First-principles data

metathesis reaction SnH3(CH3) + SiH4 → SnH4 + SiH3CH3 in the gas phase by ωB97X-D3(BJ) -> R_Sn–C (reacting bond in reactant 1) 2.13 Å, Sn-C Mayer BO (reacting bond, reactant 1) 1.04, Hirshfeld charge q_Sn in reactant 1 0.39 e, r(Si-H) for the reacting bond of reactant 2 1.48 Å, second-reactant Mayer bond order for the Si–H bond that undergoes reaction 0.96, Hirshfeld charge on Si in the second reactant 0.29 e